Computed values

formula	symmetry	case	functional	calculated E_g [eV]	measured
TiRh5	Cmmm	-1% uniaxial strain along [001]	HISS	0.00	-
KTaAs2 (potassium tantalum arsenide)	I-42d	-	HSE	0.98	-
HgIn2Te4	P-42m	-	HSE	1.32	HgIn2Te4 (phase not stated): band gap 0.86 eV (298 K, defect chalcopyrite structure uncertain)
beta1-AlCu3	Fm-3m	+1.5% strain applied along the [111] axis	MS-PBEl	0.00	-